NbV6Mo2 (space group C2/m) by r2SCAN => elastic stiffness C46 0.3 GPa
Cu5SnGe (space group P4/mmm) by r2SCAN => elastic stiffness C11 181 GPa, elastic stiffness C12 73.6 GPa, elastic stiffness C13 105 GPa, elastic stiffness C33 164 GPa, elastic stiffness C44 50.3 GPa, elastic stiffness C66 20.3 GPa
LiEu2(CN2)I3 (space group Fd-3m) by r2SCAN => elastic stiffness C11 66.9 GPa, elastic stiffness C12 23.3 GPa, elastic stiffness C44 14.4 GPa
monoclinic Sn2GeS4 (space group P2_1/c) by r2SCAN+rVV10 => elastic stiffness C11 38.4 GPa, elastic stiffness C12 12.1 GPa, elastic stiffness C13 11.9 GPa, elastic stiffness C22 32.8 GPa, elastic stiffness C23 15.6 GPa, elastic stiffness C33 46.2 GPa
monoclinic PtTa2Se4S2 (space group C2/m) by r2SCAN+rVV10 => elastic stiffness C11 43.1 GPa, elastic stiffness C12 11.0 GPa, elastic stiffness C13 21.0 GPa, elastic stiffness C22 171 GPa, elastic stiffness C23 30.4 GPa, elastic stiffness C33 166 GPa
triclinic BaCoS2O8 (space group P-1) by r2SCAN+U => elastic stiffness C24 7.2 GPa, elastic stiffness C25 4.4 GPa, elastic stiffness C26 -19.3 GPa, elastic stiffness C34 1.3 GPa, elastic stiffness C35 3.5 GPa, elastic stiffness C36 -19.6 GPa
YAgAu2 (space group Pmmn) by r2SCAN => elastic stiffness C11 146 GPa, elastic stiffness C12 82.6 GPa, elastic stiffness C13 86.4 GPa, elastic stiffness C22 108 GPa, elastic stiffness C23 90.9 GPa, elastic stiffness C33 159 GPa
C8H4CuN2O4 (space group Pnma) by r2SCAN+rVV10 => elastic stiffness C44 4.8 GPa, elastic stiffness C55 15.0 GPa, elastic stiffness C66 0.7 GPa
NbMnNi4 (space group C2/m) by r2SCAN => elastic stiffness C11 301 GPa, elastic stiffness C12 156 GPa, elastic stiffness C13 119 GPa, elastic stiffness C22 263 GPa, elastic stiffness C23 192 GPa, elastic stiffness C33 246 GPa
orthorhombic Ga2PdMg (space group Cmcm) by r2SCAN => elastic stiffness C44 36.9 GPa, elastic stiffness C55 45.3 GPa, elastic stiffness C66 32.2 GPa
Sr2SiSe4 (space group Ama2) by r2SCAN+rVV10 => elastic stiffness C44 19.2 GPa, elastic stiffness C55 18.4 GPa, elastic stiffness C66 18.0 GPa
tetragonal GaPd7Ge2 (space group I4/mmm) by r2SCAN => elastic stiffness C11 217 GPa, elastic stiffness C12 145 GPa, elastic stiffness C13 131 GPa, elastic stiffness C33 221 GPa, elastic stiffness C44 53.1 GPa, elastic stiffness C66 75.3 GPa
triclinic KGeTe3 (space group P-1) by r2SCAN+rVV10 => elastic stiffness C11 39.1 GPa, elastic stiffness C12 11.2 GPa, elastic stiffness C13 11.3 GPa, elastic stiffness C22 25.8 GPa, elastic stiffness C23 11.3 GPa, elastic stiffness C33 33.0 GPa
BaCrF4 (space group C2/m) by r2SCAN+U => elastic stiffness C11 57.7 GPa, elastic stiffness C12 24.9 GPa, elastic stiffness C13 40.9 GPa, elastic stiffness C22 57.4 GPa, elastic stiffness C23 27.1 GPa, elastic stiffness C33 76.6 GPa
RbIn(SeO3)2 (space group Pnma) by r2SCAN => elastic stiffness C44 19.0 GPa, elastic stiffness C55 25.9 GPa, elastic stiffness C66 23.3 GPa
tetragonal Zn4CoSc5 (space group P4/mmm) by r2SCAN => elastic stiffness C11 135 GPa, elastic stiffness C12 55.6 GPa, elastic stiffness C13 64.7 GPa, elastic stiffness C33 123 GPa, elastic stiffness C44 72.7 GPa, elastic stiffness C66 70.1 GPa
La2BC2 (space group C2/m) by r2SCAN (remark: elastically unstable) => elastic stiffness C46 -4.1 GPa
triclinic Ti5O8 (space group P1) by r2SCAN+U => elastic stiffness C11 284 GPa, elastic stiffness C12 129 GPa, elastic stiffness C13 142 GPa, elastic stiffness C22 270 GPa, elastic stiffness C23 137 GPa, elastic stiffness C33 285 GPa
tetragonal SnGa4Ag3Ba2 (space group P-4m2) by r2SCAN => elastic stiffness C11 84.4 GPa, elastic stiffness C12 32.0 GPa, elastic stiffness C13 45.0 GPa, elastic stiffness C33 79.1 GPa, elastic stiffness C44 32.5 GPa, elastic stiffness C66 19.4 GPa
monoclinic Nb3Ta2Ti2 (space group C2/m) by r2SCAN => elastic stiffness C11 206 GPa, elastic stiffness C12 133 GPa, elastic stiffness C13 136 GPa, elastic stiffness C22 221 GPa, elastic stiffness C23 119 GPa, elastic stiffness C33 210 GPa
MnAl2(PO4)2(OH)2·8H2O (space group P-1) by r2SCAN+U => elastic stiffness C11 140 GPa, elastic stiffness C12 41.5 GPa, elastic stiffness C13 34.9 GPa, elastic stiffness C22 128 GPa, elastic stiffness C23 21.4 GPa, elastic stiffness C33 93.2 GPa
Y3RhPt2InSn2 (space group Amm2) by r2SCAN => elastic stiffness C44 53.0 GPa, elastic stiffness C55 63.3 GPa, elastic stiffness C66 64.3 GPa
tetragonal CuPt3Co2 (space group P4/mmm) by r2SCAN => elastic stiffness C11 427 GPa, elastic stiffness C12 101 GPa, elastic stiffness C13 174 GPa, elastic stiffness C33 294 GPa, elastic stiffness C44 111 GPa, elastic stiffness C66 53.1 GPa
orthorhombic AgLa2C (space group Cmcm) by r2SCAN => elastic stiffness C11 89.9 GPa, elastic stiffness C12 42.1 GPa, elastic stiffness C13 36.3 GPa, elastic stiffness C22 112 GPa, elastic stiffness C23 43.1 GPa, elastic stiffness C33 102 GPa